CsTi3O6 in Immm | r2SCAN+rVV10 | mean surface energy of the equilibrium morphology: 0.68 J/m² | relative area of the most exposed facet family in the Wulff construction: 37 % | flatness of the Wulff construction: 1.97 | elongation of the Wulff polyhedron: 1.39 | ECS sphericity: 0.82 | formation energy at a particle size of 5 nm: -3.083 eV atom⁻¹
Mn4Al5Sn in P4/nmm | r2SCAN meta-GGA | mean surface energy of the equilibrium morphology: 0.68 J/m² | relative area of the most exposed facet family in the Wulff construction: 68 % | flatness of the Wulff construction: 4.19 | elongation of the Wulff polyhedron: 1 | ECS sphericity: 0.67 | formation energy at a particle size of 5 nm: -0.094 eV atom⁻¹
K2Si2O5 in Ibam | r2SCAN meta-GGA | mean surface energy of the equilibrium morphology: 0.57 J/m² | relative area of the most exposed facet family in the Wulff construction: 54 % | flatness of the Wulff construction: 1.05 | elongation of the Wulff polyhedron: 2.49 | ECS sphericity: 0.82 | formation energy at a particle size of 5 nm: -2.613 eV atom⁻¹
K2La2Zr3O10 in P21/c | r2SCAN meta-GGA | mean surface energy of the equilibrium morphology: 0.56 J/m² | relative area of the most exposed facet family in the Wulff construction: 65 % | flatness of the Wulff construction: 3.57 | ECS sphericity: 0.68 | formation energy at a particle size of 5 nm: -3.323 eV atom⁻¹
HfTi2O6 in Fddd | r2SCAN meta-GGA | mean surface energy of the equilibrium morphology: 0.78 J/m² | relative area of the most exposed facet family in the Wulff construction: 85 % | flatness of the Wulff construction: 1.01 | elongation of the Wulff polyhedron: 1.2 | ECS sphericity: 0.88 | formation energy at a particle size of 5 nm: -3.367 eV atom⁻¹
ScZr3N4 in Pm-3m | r2SCAN meta-GGA | mean surface energy of the equilibrium morphology: 1.54 J/m² | relative area of the most exposed facet family in the Wulff construction: 100 % | flatness of the Wulff construction: 1 | elongation of the Wulff polyhedron: 1 | ECS sphericity: 0.81 | formation energy at a particle size of 5 nm: -1.854 eV atom⁻¹
BaSrSc8Os6Sb2 in P4mm | r2SCAN meta-GGA | mean surface energy of the equilibrium morphology: 0.63 J/m² | relative area of the most exposed facet family in the Wulff construction: 72 % | flatness of the Wulff construction: 4.89 | elongation of the Wulff polyhedron: 1 | ECS sphericity: 0.62 | formation energy at a particle size of 5 nm: -0.483 eV atom⁻¹
cinnabar mercury telluride | r2SCAN+rVV10 | mean surface energy of the equilibrium morphology: 0.31 J/m² | relative area of the most exposed facet family in the Wulff construction: 40 % | flatness of the Wulff construction: 1 | elongation of the Wulff polyhedron: 1.2 | ECS sphericity: 0.94 | formation energy at a particle size of 5 nm: -0.075 eV atom⁻¹
MoB2O6 in Pnma | r2SCAN meta-GGA | mean surface energy of the equilibrium morphology: 0.26 J/m² | relative area of the most exposed facet family in the Wulff construction: 35 % | flatness of the Wulff construction: 1.02 | elongation of the Wulff polyhedron: 1.21 | ECS sphericity: 0.85 | formation energy at a particle size of 5 nm: -2.264 eV atom⁻¹
B3AsO6 in P212121 | r2SCAN+rVV10 (remark: with most of the surface rearranged) | mean surface energy of the equilibrium morphology: 0.25 J/m² | relative area of the most exposed facet family in the Wulff construction: 69 % | flatness of the Wulff construction: 1.06 | elongation of the Wulff polyhedron: 1.41 | ECS sphericity: 0.82 | formation energy at a particle size of 5 nm: -2.178 eV atom⁻¹
Hf6Hg4C5 in P-3m1 | DFT (PBEsol) | mean surface energy of the equilibrium morphology: 0.99 J/m² | relative area of the most exposed facet family in the Wulff construction: 58 % | flatness of the Wulff construction: 2.76 | elongation of the Wulff polyhedron: 1 | ECS sphericity: 0.73 | formation energy at a particle size of 5 nm: -0.555 eV atom⁻¹
Hf23N24 in R-3m | r2SCAN+rVV10 | mean surface energy of the equilibrium morphology: 0.68 J/m² | relative area of the most exposed facet family in the Wulff construction: 80 % | flatness of the Wulff construction: 7.4 | elongation of the Wulff polyhedron: 1 | ECS sphericity: 0.50 | formation energy at a particle size of 5 nm: -1.848 eV atom⁻¹